DFT results

ωB97M-V//ωB97X-D3(BJ) gives the pre-reactive complex for gas-phase ligand exchange between Ti(C2H5)2F2 and Zn(C2H5)2 to form Ti(C2H5)3F and Zn(C2H5)F (total electron spin 0) (remark: not checked against measurements) a relative enthalpy at 298 K (vs. separated reactants) of -21.6 kJ mol⁻¹.
ωB97M-V//ωB97X-D3(BJ) gives the Mo(CH2CHCHCH2)2···NH3 precursor complex on the gas-phase oxidative-addition pathway to MoH(CH2CHCHCH2)2(NH2) (spin multiplicity 3) (remark: not checked against measurements) a relative enthalpy at 298 K (vs. separated reactants) of -88.5 kJ mol⁻¹.
PBE0-D3(BJ)//ωB97X-D3(BJ) gives the product complex of the gas-phase abstraction TaH3Cp2 + Cl → TaH2Cp2 + HCl (doublet state) (remark: not checked against measurements; strong spin-orbit coupling is left out) a relative enthalpy at 298 K (vs. separated reactants) of -205.9 kJ mol⁻¹.
PW6B95-D3(BJ)//ωB97X-D3(BJ) predicts that the post-reaction complex of the gas-phase protolysis InHCl2 + H2 → InH2Cl + HCl (total electron spin 0) (remark: not checked against measurements) has a relative enthalpy at 298 K (vs. separated reactants) of 71.3 kJ mol⁻¹.
PBE0-D3(BJ)//ωB97X-D3(BJ) (ωB97X-V for some structures) gives an intermediate of the gas-phase oxidative addition CoH(PF3)3 + H2 → CoH3(PF3)3 (singlet, with both the old and the new bonds) (remark: not checked against measurements) a relative enthalpy at 298 K (vs. separated reactants) of -88.1 kJ mol⁻¹.
ωB97M-V//ωB97X-D3(BJ) predicts that the precursor complex for gas-phase oxidative addition, Ir(Me-amd)(CO)2 + CH3OH → IrH(Me-amd)(CH3O)(CO)2 (singlet; Me-amd: N,N'-dimethylacetamidinate) (remark: not checked against measurements) has a relative enthalpy at 298 K (vs. separated reactants) of -26.8 kJ mol⁻¹.
ωB97M-V//ωB97X-D3(BJ) predicts that the pre-reactive complex for gas-phase ligand exchange between TaH3F2 and BH3 to form TaH4F and BH2F (total electron spin 0) (remark: not checked against measurements) has a relative enthalpy at 298 K (vs. separated reactants) of -178.7 kJ mol⁻¹.
PBE0-D3(BJ)//ωB97X-D3(BJ) predicts that the pre-reactive complex for Si(OCH3)3(CH2CH2CH3) + cyclo-(NHSiH2NHSiH2) → Si(OCH3)2(CH2CH2CH3)(NHSiH2NHSiH2OCH3) (gas phase) (singlet; second reactant: a molecular model of a silazane ring of two Si; surface modeled: silicon nitride) (remark: not checked against measurements; a structure keeps a stray imaginary mode) has a relative enthalpy at 298 K (vs. separated reactants) of -29.8 kJ mol⁻¹.
PW6B95-D3(BJ)//ωB97X-D3(BJ) gives the pre-reactive complex for gas-phase ligand exchange between RhCl(PF3)2 and Al(C2H5)3 to form Rh(C2H5)(PF3)2 and Al(C2H5)2Cl (total electron spin 0) (remark: not checked against measurements) a relative enthalpy at 298 K (vs. separated reactants) of -148.7 kJ mol⁻¹.
ωB97M-V//ωB97X-D3(BJ) predicts that the reactant complex of the gas-phase protolysis Si(CH3)2(N(CH3)2)(OCH3) + CH3OH → Si(CH3)(N(CH3)2)(OCH3)2 + CH4 (total electron spin 0) (remark: not checked against measurements) has a relative enthalpy at 298 K (vs. separated reactants) of -25.3 kJ mol⁻¹.
PW6B95-D3(BJ)//ωB97X-D3(BJ) gives the pre-reactive complex for gas-phase ligand exchange between NiCl2 and SiH2Cl2 to form NiHCl and SiHCl3 (spin multiplicity 3) (remark: not checked against measurements) a relative enthalpy at 298 K (vs. separated reactants) of -39.7 kJ mol⁻¹.
r2SCAN-D4//ωB97X-D3(BJ) predicts that the product complex of the gas-phase abstraction MoH2Cp2 + F → MoHCp2 + HF (doublet state) (remark: not checked against measurements) has a relative enthalpy at 298 K (vs. separated reactants) of -317.3 kJ mol⁻¹.